Crystal, System, Functional, Remark, "Removal energy at the easiest site found, with any ligands taken from the surface [eV]"
"Si(110):H, one H on each top Si atom, after substituting Cl for 4.8 H per nm²", "removal of one surface atom as SiCl(g), 1.25 nm² cell", rev-vdW-DF2//r2SCAN+rVV10, not checked against measurements; an upper bound, 5.04